Simulation summary

At the PBEsol level, a neutral Ga vacancy in TiGaF5 (C2/c, #15) (28-atom supercell, referenced to the pure elements) (remark: doubtful) shows a defect formation energy of 0.88 eV.